Calculated properties

Crystal, System, Theory, Remark, Result
fluorine substituting for oxygen in amorphous gallium zinc oxide with Ga:Zn = 1:1, "at an O site originally bonded to Ga at 1.83 Å, Ga at 1.84 Å, Zn at 1.98 Å", HISS, a learned potential made the glass; not checked against measurements; one site in one model, "energy of reaction of ½F2 with the oxygen vacancy of charge 0 to give a filled site of charge +1 (Fermi level at the bottom of the conduction band, negative if energetically favourable) -3.55 eV; energy of reaction of ½F2 with the oxygen vacancy of charge +2 to give a filled site of charge +1 (Fermi level at the bottom of the conduction band, negative if energetically favourable) -6.33 eV"
fluorine substituting for oxygen in amorphous indium gallium oxide with In:Ga = 3:1, "at an O site originally bonded to Ga at 1.91 Å, In at 2.20 Å, In at 2.21 Å, In at 2.33 Å", HSE06 (relaxed in HSE06), a learned potential made the glass; not checked against measurements; one site in one model, "energy of reaction of ½F2 with the oxygen vacancy of charge 0 to give a filled site of charge +1 (Fermi level at the bottom of the conduction band, negative if energetically favourable) -4.65 eV; energy of reaction of ½F2 with the oxygen vacancy of charge +2 to give a filled site of charge +1 (Fermi level at the bottom of the conduction band, negative if energetically favourable) -3.85 eV"
N_O in amorphous In-Ga-Zn-O (In:Ga:Zn = 1:4:1), "at an O site originally bonded to Zn at 1.96 Å, Zn at 1.98 Å, Ga at 2.02 Å, In at 2.17 Å", HSE06 (relaxed in HSE06), "a learned potential made the glass; not checked against measurements, and a related check on crystals missed; one site in one model", "energy of reaction of ½N2 with the oxygen vacancy of charge 0 to give a filled site of charge -1 (Fermi level at the bottom of the conduction band, negative if energetically favourable) -0.29 eV; energy of reaction of ½N2 with the oxygen vacancy of charge +2 to give a filled site of charge -1 (Fermi level at the bottom of the conduction band, negative if energetically favourable) -0.70 eV"
F on O's site in amorphous In-Ga-Zn oxide (In:Ga:Zn = 2:3:1), "at an O site originally bonded to Ga at 1.83 Å, In at 2.01 Å, In at 2.33 Å", DFT (r2SCAN), a learned potential made the glass; not checked against measurements; one site in one model, "energy of reaction of ½F2 with the oxygen vacancy of charge 0 to give a filled site of charge +1 (Fermi level at the bottom of the conduction band, negative if energetically favourable) -3.66 eV; energy of reaction of ½F2 with the oxygen vacancy of charge +2 to give a filled site of charge +1 (Fermi level at the bottom of the conduction band, negative if energetically favourable) -5.12 eV"
F on O's site in amorphous InGaZnO4 of low density (5.24 g/cm³), "at an O site originally bonded to Ga at 1.91 Å, Zn at 1.95 Å, In at 2.17 Å", HSE06 (relaxed in HSE06), a learned potential made the glass; not checked against measurements; one site in one model, "energy of reaction of ½F2 with the oxygen vacancy of charge 0 to give a filled site of charge +1 (Fermi level at the bottom of the conduction band, negative if energetically favourable) -4.11 eV; energy of reaction of ½F2 with the oxygen vacancy of charge +2 to give a filled site of charge +1 (Fermi level at the bottom of the conduction band, negative if energetically favourable) -5.18 eV"
fluorine substituting for oxygen in amorphous indium zinc oxide with In:Zn = 1:5, "at an O site originally bonded to Zn at 1.96 Å, Zn at 1.99 Å, Zn at 2.01 Å, Zn at 2.09 Å", HSE06 (relaxed in HSE06), a learned potential made the glass; not checked against measurements; one site in one model, "energy of reaction of ½F2 with the oxygen vacancy of charge 0 to give a filled site of charge +1 (Fermi level at the bottom of the conduction band, negative if energetically favourable) -4.41 eV; energy of reaction of ½F2 with the oxygen vacancy of charge +2 to give a filled site of charge +1 (Fermi level at the bottom of the conduction band, negative if energetically favourable) -3.84 eV"
nitrogen substituting for oxygen in amorphous indium zinc oxide with In:Zn = 1:3, "at an O site originally bonded to Zn at 1.92 Å, Zn at 1.96 Å, Zn at 1.99 Å, Zn at 2.02 Å", hybrid DFT (HSE06), "a learned potential made the glass; not checked against measurements, and a related check on crystals missed; one site in one model", "energy of reaction of ½N2 with the oxygen vacancy of charge 0 to give a filled site of charge -1 (Fermi level at the bottom of the conduction band, negative if energetically favourable) 1.20 eV; energy of reaction of ½N2 with the oxygen vacancy of charge +2 to give a filled site of charge -1 (Fermi level at the bottom of the conduction band, negative if energetically favourable) 1.92 eV"
fluorine substituting for oxygen in amorphous indium gallium oxide with In:Ga = 1:1, "at an O site originally bonded to Ga at 2.02 Å, In at 2.09 Å, In at 2.17 Å, In at 2.33 Å", HSE06 (relaxed in HSE06), a learned potential made the glass; not checked against measurements; one site in one model, "energy of reaction of ½F2 with the oxygen vacancy of charge 0 to give a filled site of charge +1 (Fermi level at the bottom of the conduction band, negative if energetically favourable) -3.55 eV; energy of reaction of ½F2 with the oxygen vacancy of charge +2 to give a filled site of charge +1 (Fermi level at the bottom of the conduction band, negative if energetically favourable) -5.11 eV"
F_O in amorphous In-Ga-Zn-O (In:Ga:Zn = 10:1:1), "at an O site originally bonded to In at 2.09 Å, In at 2.15 Å, In at 2.26 Å, In at 2.42 Å", DFT (r2SCAN), a learned potential made the glass; not checked against measurements; one site in one model, "energy of reaction of ½F2 with the oxygen vacancy of charge 0 to give a filled site of charge +1 (Fermi level at the bottom of the conduction band, negative if energetically favourable) -4.84 eV; energy of reaction of ½F2 with the oxygen vacancy of charge +2 to give a filled site of charge +1 (Fermi level at the bottom of the conduction band, negative if energetically favourable) -4.25 eV"
N_O in amorphous In-Ga-Zn-O (In:Ga:Zn = 2:1:1), "at an O site originally bonded to Ga at 1.84 Å, Zn at 1.86 Å, In at 2.14 Å", HISS, "a learned potential made the glass; not checked against measurements, and a related check on crystals missed; one site in one model", "energy of reaction of ½N2 with the oxygen vacancy of charge 0 to give a filled site of charge -1 (Fermi level at the bottom of the conduction band, negative if energetically favourable) -0.07 eV; energy of reaction of ½N2 with the oxygen vacancy of charge +2 to give a filled site of charge -1 (Fermi level at the bottom of the conduction band, negative if energetically favourable) -0.48 eV"
Cl_O in amorphous In-Ga-Zn-O (In:Ga:Zn = 4:1:1), "at an O site originally bonded to Ga at 2.00 Å, Zn at 2.07 Å, In at 2.27 Å, In at 2.30 Å", hybrid DFT (HSE06), a learned potential made the glass; not checked against measurements; one site in one model; includes a lasting rearrangement of the glass, "energy of reaction of ½Cl2 with the oxygen vacancy of charge +2 to give a filled site of charge +1 (Fermi level at the bottom of the conduction band, negative if energetically favourable) -0.90 eV"
nitrogen substituting for oxygen in amorphous indium gallium oxide with In:Ga = 2:1, "at an O site originally bonded to Ga at 1.83 Å, In at 2.03 Å, In at 2.11 Å", hybrid DFT (HSE06), "a learned potential made the glass; not checked against measurements, and a related check on crystals missed; one site in one model", "energy of reaction of ½N2 with the oxygen vacancy of charge 0 to give a filled site of charge -1 (Fermi level at the bottom of the conduction band, negative if energetically favourable) 0.88 eV; energy of reaction of ½N2 with the oxygen vacancy of charge +2 to give a filled site of charge -1 (Fermi level at the bottom of the conduction band, negative if energetically favourable) 1.26 eV"
nitrogen substituting for oxygen in amorphous indium zinc oxide with In:Zn = 1:1, "at an O site originally bonded to Zn at 1.97 Å, In at 2.17 Å, In at 2.17 Å, In at 2.22 Å", hybrid DFT (HSE06), "a learned potential made the glass; not checked against measurements, and a related check on crystals missed; one site in one model", "energy of reaction of ½N2 with the oxygen vacancy of charge 0 to give a filled site of charge -1 (Fermi level at the bottom of the conduction band, negative if energetically favourable) 0.92 eV; energy of reaction of ½N2 with the oxygen vacancy of charge +2 to give a filled site of charge -1 (Fermi level at the bottom of the conduction band, negative if energetically favourable) 1.54 eV"
F_O in amorphous In-Ga-Zn-O (In:Ga:Zn = 1:3:2), "at an O site originally bonded to Ga at 1.86 Å, Ga at 1.89 Å, In at 2.19 Å", hybrid DFT (HSE06), a learned potential made the glass; not checked against measurements; one site in one model, "energy of reaction of ½F2 with the oxygen vacancy of charge 0 to give a filled site of charge +1 (Fermi level at the bottom of the conduction band, negative if energetically favourable) -4.23 eV; energy of reaction of ½F2 with the oxygen vacancy of charge +2 to give a filled site of charge +1 (Fermi level at the bottom of the conduction band, negative if energetically favourable) -5.16 eV"
F on O's site in amorphous In-Ga-Zn oxide (In:Ga:Zn = 3:1:1), "at an O site originally bonded to Zn at 2.00 Å, Zn at 2.06 Å, In at 2.12 Å, In at 2.21 Å", HISS, a learned potential made the glass; not checked against measurements; one site in one model, "energy of reaction of ½F2 with the oxygen vacancy of charge 0 to give a filled site of charge +1 (Fermi level at the bottom of the conduction band, negative if energetically favourable) -5.14 eV; energy of reaction of ½F2 with the oxygen vacancy of charge +2 to give a filled site of charge +1 (Fermi level at the bottom of the conduction band, negative if energetically favourable) -5.32 eV"
F_O in amorphous In-Ga-Zn-O (In:Ga:Zn = 1:1:2), mean over sites, HSE06 (relaxed in HSE06), a learned potential made the glass; not checked against measurements, "energy of reaction of ½F2 with the oxygen vacancy of charge 0 to give a filled site of charge +1 (Fermi level at the bottom of the conduction band, negative if energetically favourable) -4.00 eV; energy of reaction of ½F2 with the oxygen vacancy of charge +2 to give a filled site of charge +1 (Fermi level at the bottom of the conduction band, negative if energetically favourable) -4.54 eV"